Computed values

At the r²SCAN level, an extra Ru atom in hydrogenated amorphous silicon carbonitride (SiCN:H) with 39% H (charge 0, mean over cells) (remark: not checked against measurements; the glass is a bond-switching model; a lower path may be missing) shows an overall barrier to travel 10 Å from the most stable position of 2.75 eV.
According to r2SCAN+rVV10 on r2SCAN geometries, cobalt interstitial in amorphous ZnSnO₃ (charge +2, mean over cells) (remark: not checked against measurements; a learned potential made the glass; charge or spin leaves the guest in some cells) has an overall barrier to travel 10 Å from the most stable position of 2.02 eV.
According to HSE06 on r2SCAN geometries, an extra Sn atom in amorphous silicon oxycarbide with 9% C and no H (charge 0, mean over cells) (remark: not checked against measurements; the glass is a bond-switching model; a lower path may be missing) has an overall barrier to travel 10 Å from the most stable position of 3.38 eV.
At the r²SCAN level, an extra Ir atom in amorphous Ga2O3 (charge +2, mean over cells) (remark: not checked against measurements; a learned potential made the glass; charge or spin leaves the guest in some cells; a lower path may be missing; the glass settles at the lowest site, which raises the barrier) shows an overall barrier to travel 10 Å from the most stable position of 4.07 eV.
According to DD-PBE0 on r2SCAN geometries, tin interstitial in amorphous Si₂N₂O (charge 0, mean over cells) (remark: not checked against measurements; a learned potential made the glass; the guest binds to a flaw of the glass in some cells; an electronic state is unsure) has an overall barrier to travel 10 Å from the most stable position of 4.43 eV.
At the PBEsol on r2SCAN geometries level, Ti interstitial in hydrogenated amorphous silicon carbonitride (a-SiCN:H, 21 at.% H) (charge 0, mean over cells) (remark: not checked against measurements; the glass is a bond-switching model; a saddle is unconfirmed; the guest binds to a flaw of the glass in some cells; a lower path may be missing) shows an overall barrier to travel 10 Å from the most stable position of 3.73 eV.
According to r²SCAN, rhodium interstitial in amorphous Ga₂O₃ (charge +2, mean over cells) (remark: not checked against measurements; a learned potential made the glass; may be too low, as a lower state was found) has an overall barrier to travel 10 Å from the most stable position of 3.32 eV.
At the r2SCAN+rVV10 on r2SCAN geometries level, calcium interstitial in amorphous Ta₃N₅ (charge +2, mean over cells) (remark: not checked against measurements; a learned potential made the glass; a lower path may be missing) shows an overall barrier to travel 10 Å from the most stable position of 5.15 eV.
According to HSE06 on r2SCAN geometries, an extra Mo atom in amorphous Hf2Si2O5N2 (charge 0, mean over cells) (remark: not checked against measurements; a learned potential made the glass) has an overall barrier to travel 10 Å from the most stable position of 2.59 eV.
According to PBEsol on r2SCAN geometries, an extra Ru atom in amorphous WO3 (charge +3, mean over cells) (remark: not checked against measurements; a learned potential made the glass; a lower path may be missing; the glass settles at the lowest site, which raises the barrier) has an overall barrier to travel 10 Å from the most stable position of 2.75 eV.
According to PBEsol on r2SCAN geometries, indium interstitial in amorphous Zn₂SiO₄ (charge +3, mean over cells) (remark: not checked against measurements; a learned potential made the glass; a lower path may be missing) has an overall barrier to travel 10 Å from the most stable position of 2.84 eV.
According to HSE06 on r2SCAN geometries, yttrium interstitial in amorphous ZrO₂ (charge +3, mean over cells) (remark: not checked against measurements; a learned potential made the glass; a lower path may be missing) has an overall barrier to travel 10 Å from the most stable position of 4.65 eV.
At the PBEsol on r2SCAN geometries level, an extra Mn atom in organosilicate glass (SiCOH) with one methyl group to each Si (charge +1, mean over cells) (remark: not checked against measurements; the glass is a bond-switching model) shows an overall barrier to travel 10 Å from the most stable position of 1.02 eV.
At the PBEsol on r2SCAN geometries level, an extra Ti atom in amorphous Si4O5N2 (charge 0, mean over cells) (remark: not checked against measurements; a learned potential made the glass; an electronic state is unsure) shows an overall barrier to travel 10 Å from the most stable position of 2.85 eV.
At the HSE06 on r2SCAN geometries level, iridium interstitial in amorphous HfAl₂O₅ (charge 0, mean over cells) (remark: not checked against measurements; a learned potential made the glass; a lower path may be missing; the glass settles at the lowest site, which raises the barrier) shows an overall barrier to travel 10 Å from the most stable position of 2.61 eV.
At the DD-PBE0 on r2SCAN geometries level, magnesium interstitial in amorphous WO₃ (charge +2, mean over cells) (remark: not checked against measurements; a learned potential made the glass; a saddle is unconfirmed) shows an overall barrier to travel 10 Å from the most stable position of 1.99 eV.
According to r2SCAN+rVV10 on r2SCAN geometries, an extra Y atom in amorphous SiOCN with 11% H (charge +1, mean over cells) (remark: not checked against measurements; the glass is a bond-switching model; an electronic state is unsure; a lower path may be missing) has an overall barrier to travel 10 Å from the most stable position of 3.35 eV.
According to DD-PBE0 on r2SCAN geometries, zinc interstitial in amorphous La₂Si₂O₇ (charge +2, mean over cells) (remark: not checked against measurements; a learned potential made the glass; a lower path may be missing) has an overall barrier to travel 10 Å from the most stable position of 2.53 eV.
At the HSE06 on r2SCAN geometries level, an extra In atom in amorphous Zr2Al2O7 (charge +3, mean over cells) (remark: not checked against measurements; a learned potential made the glass; a lower path may be missing) shows an overall barrier to travel 10 Å from the most stable position of 3.87 eV.
At the DD-PBE0 on r2SCAN geometries level, gallium interstitial in amorphous Ga₂O₃ (charge +3, mean over cells) (remark: not checked against measurements; a learned potential made the glass; a lower path may be missing) shows an overall barrier to travel 10 Å from the most stable position of 3.24 eV.
At the HSE06 on r2SCAN geometries level, an extra Ca atom in phosphosilicate glass with one P to eight Si (charge 0, mean over cells) (remark: not checked against measurements; the glass is a bond-switching model; a saddle is unconfirmed; a lower path may be missing) shows an overall barrier to travel 10 Å from the most stable position of 2.67 eV.
According to PBEsol on r2SCAN geometries, an extra molybdenum atom in a low-density model of amorphous SiO₂ (charge +1, mean over cells) (remark: not checked against measurements; the glass is a bond-switching model) has an overall barrier to travel 10 Å from the most stable position of 0.83 eV.